When the ligand transfer Cl* + Ga(CH3)3 → CH3* + GaCl(CH3)2, which hands CH3 to a top Ni atom (originally bonded to 5 Cl) on (10-14) surface of NiCl2 (cell area 1.44 nm²) is calculated with r²SCAN+rVV10 (remark: the saddle may be that of another motion), the qTS(Cl) of the reacting atom (Bader) is -0.59 e, the qTS(Ga) of the reacting atom (Bader) is 1.35 e and the qTS(C) of the reacting atom (Bader) is -0.27 e.